Rh (space group Fm-3m), triangular 15-atom Rh islands on the (111) surface, unreconstructed, one layer high on the crystal's own sites, 6×6 cell, one bounded by A steps (square microfacets) and one by B steps (triangular microfacets)
functional: RPBE on rescaled PBEsol geometries
remark: not checked against measurements; includes the corners and the periodic images
E(A-step island) − E(B-step island): 639 meV
island energy difference ΔE (A-type minus B-type steps) normalized by the perimeter in atomic spacings: 38.9 meV